I trapped at a vacancy of C in cubic TaC in Fm-3m, no. 225 (I neighbouring 6 Ta and 12 C, vacancy creation included, I from HI precursor giving off H2, C removed to its elemental phase) was studied in RPBE on rescaled r2SCAN geometries (remark: not checked against measurements; the small cell strains the trapped impurity, raising its energy), where its solution energy without ZPE correction equals 9.45 eV and its energy of solution corrected for zero-point vibrations using r2SCAN frequencies equals 9.49 eV.
Interstitial Mg in V2AlC in P63/mmc was studied in RPBE on r2SCAN geometries (remark: not checked against measurements; it pushes an atom of Al off its site), where its heat of solution of Mg from bulk magnesium equals 4.39 eV.
Sb replacing B in hexagonal ZrB2 in P6/mmm, no. 191 (chemical-potential range limited by precipitation of the pure elements or by vacancies forming spontaneously, without other compounds as competing phases) was studied in PBEsol on r2SCAN geometries (remark: not checked against measurements; may not be converged with the cell's size), where its dissolution energy of Sb from bulk Sb (Zr-rich) equals 5.73 eV and its dissolution energy of Sb from bulk Sb (B-rich) equals 7.35 eV.
Pt replacing Si in orthorhombic IrSi in Pnma, no. 62 (chemical-potential range limited by precipitation of the pure elements or by vacancies forming spontaneously, without other compounds as competing phases) was studied in RPBE on r2SCAN geometries (remark: not checked against measurements), where its dissolution energy of Pt from bulk Pt (Ir-rich) equals 1.45 eV and its dissolution energy of Pt from bulk Pt (Si-rich) equals 2.78 eV.
Sb replacing N in cubic HfN in Fm-3m, no. 225 (chemical-potential range limited by precipitation of the pure elements or by vacancies forming spontaneously, without other compounds as competing phases) was studied in RPBE on r2SCAN geometries (remark: not checked against measurements), where its dissolution energy of Sb from bulk Sb (Hf-rich) equals 6.70 eV and its dissolution energy of Sb from bulk Sb (N-rich) equals 7.47 eV.
Within PBEsol on r2SCAN geometries, Re replacing Si in cubic Ni3Si in Pm-3m, no. 221 (remark: not checked against measurements) is found to have a solution energy of Re relative to bulk Re and bulk Si of 2.46 eV.
Interstitial Cl in NbN in P-6m2 (most stable site, Cl takes a site of N and pushes that atom out, Cl next to 6 Nb and 9 N, host N displaced off the lattice sites, Cl taken from HCl with release of H2) was studied in DFT (r2SCAN) (remark: not checked against measurements; the small cell strains the interstitial, raising its energy), where its solution energy without ZPE correction equals 9.03 eV and its zero-point-corrected energy of solution ΔE_sol equals 9.06 eV.
One Kr atom in Zr2Al2O7 (amorphous) (min.-energy site, 1 cell, d(center–nearest atom) = 1.96 Å in pristine glass, min. contact d(Kr···O) = 2.68 Å) was studied in r2SCAN on r2SCAN+rVV10 geometries (remark: not checked against measurements; a learned potential made the glass; bonds of the glass change), where its incorporation energy E_inc (free-gas reference, negative means bound) equals 2.22 eV.
Within RPBE on rescaled r2SCAN geometries, interstitial C in Ta5N6 in P63/mcm (most stable site, C takes a site of N and pushes that atom out, C next to 1 N, host N displaced off the lattice sites, C taken from diamond) (remark: not checked against measurements; the real crystal is probably full of vacancies, unlike this ideal one) is found to have a solution energy without ZPE correction of 3.64 eV.
Ir interstitial in a-Ga2O3 (+3 charge state, Fermi level at the middle of the gap, averaged over supercells using the most stable site in each) was studied in r2SCAN+rVV10 on r2SCAN geometries (remark: not checked against measurements; a learned potential made the glass; the glass settled further in some cells), where its incorporation energy with respect to bulk Ir equals 0.98 eV and its E_sol vs. isolated Ir atom equals -6.59 eV.
Within PBEsol on r2SCAN geometries, Ge replacing N in cubic ZrN in Fm-3m, no. 225 (chemical-potential range limited by precipitation of the pure elements or by vacancies forming spontaneously, without other compounds as competing phases) (remark: not checked against measurements) is found to have a dissolution energy of Ge from bulk Ge (Zr-rich) of 2.65 eV and a dissolution energy of Ge from bulk Ge (N-rich) of 5.62 eV.
Mn replacing Zr in orthorhombic ZrSi2 in Cmcm, no. 63 (chemical-potential range limited by precipitation of the pure elements or by vacancies forming spontaneously, without other compounds as competing phases) was studied in DFT (r2SCAN) (remark: not checked against measurements), where its dissolution energy of Mn from bulk Mn (Zr-rich) equals 2.28 eV and its dissolution energy of Mn from bulk Mn (Si-rich) equals 0.69 eV.
Within r2SCAN+rVV10 on rescaled r2SCAN geometries, S trapped at a vacancy of Al in cubic ScAl in Pm-3m, no. 221 (S coordination: 1 Al + 4 Sc, incl. E_f(V_Al) vs. elemental Al, S source: H2S, H2 released) (remark: not checked against measurements) is found to have a solution energy without ZPE correction of -0.40 eV and an energy of solution corrected for zero-point vibrations using r2SCAN frequencies of -0.48 eV.
Ni replacing Hf in cubic HfC in Fm-3m, no. 225 (chemical-potential range limited by precipitation of the pure elements or by vacancies forming spontaneously, without other compounds as competing phases) was studied in PBEsol on r2SCAN geometries (remark: not checked against measurements), where its dissolution energy of Ni from bulk Ni (Hf-rich) equals 5.21 eV and its dissolution energy of Ni from bulk Ni (C-rich) equals 4.00 eV.
Within PBEsol on r2SCAN geometries, an interstitial Ga atom in amorphous hydrogenated silicon carbonitride, a-SiCN:H, containing 21 at.% H (q = 0, average of the lowest-energy sites of the cells) (remark: not checked against measurements; the glass is a bond-switching model; the guest binds to a flaw of the glass in some cells; the glass settled further in some cells) is found to have an incorporation energy with respect to bulk Ga of 1.17 eV and an E_sol vs. isolated Ga atom of -1.89 eV.
O trapped at a vacancy in Re in P63/mmc (O next to 3 Re, including the vacancy's formation, O taken from H2O with release of H2) was studied in PBEsol on rescaled r2SCAN geometries (remark: not checked against measurements), where its solution energy without ZPE correction equals 3.93 eV and its energy of solution corrected for zero-point vibrations using r2SCAN frequencies equals 3.72 eV.
Within DFT (r2SCAN), Ga interstitial in a-Ga2O3 (+3 charge state, Fermi level at the middle of the gap, averaged over supercells using the most stable site in each) (remark: not checked against measurements; a learned potential made the glass) is found to have an incorporation energy with respect to bulk Ga of -2.84 eV and an E_sol vs. isolated Ga atom of -5.68 eV.
Within HSE06 on r2SCAN geometries, an extra W atom in amorphous TiO2 (charge +6, Fermi level at mid-gap, mean over cells' lowest sites) (remark: not checked against measurements; a learned potential made the glass) is found to have an E_sol vs. isolated W atom of -14.00 eV.
Hf interstitial in a-Ta50C25N25 (starting positions at the largest voids, after relaxation, mean over sites) was studied in DFT (r2SCAN) (remark: not checked against measurements; a learned potential made the glass), where its incorporation energy with respect to bulk Hf equals -1.02 eV.
Within PBEsol on r2SCAN geometries, Pt replacing Ta in trigonal Ta2N in P-31m, no. 162 (remark: not checked against measurements) is found to have a solution energy of Pt relative to bulk Pt and bulk Ta of 2.54 eV.
Within DFT (r2SCAN), Si on Ta's site in TaB2 in P6/mmm (remark: not checked against measurements; the ideal crystal is unstable in this method) is found to have a solution energy of Si relative to bulk Si and bulk Ta of 4.63 eV.
Within RPBE on rescaled r2SCAN geometries, a He interstitial in hexagonal Ti5Si3 in P63/mcm, no. 193 (lowest-energy site, He coordinated by 3 Ti, relative to He gas) (remark: not checked against measurements) is found to have a solution energy without ZPE correction of 2.39 eV and an energy of solution corrected for zero-point vibrations using r2SCAN frequencies of 2.47 eV.
One Ar atom in amorphous Y2O3 (at one cell's lowest site, centred 1.41 Å from the nearest atom of the undisturbed glass, closest contact Ar to Y 2.78 Å) was studied in rev-vdW-DF2 on r2SCAN+rVV10 geometries (remark: not checked against measurements; a learned potential made the glass; bonds of the glass change), where its incorporation energy E_inc (free-gas reference, negative means bound) equals 1.44 eV.
Ca replacing Al in cubic NiAl in Pm-3m, no. 221 (chemical-potential range limited by precipitation of the pure elements or by vacancies forming spontaneously, without other compounds as competing phases) was studied in PBEsol on r2SCAN geometries (remark: not checked against measurements), where its dissolution energy of Ca from bulk Ca (Ni-rich) equals 1.31 eV and its dissolution energy of Ca from bulk Ca (Al-rich) equals 2.43 eV.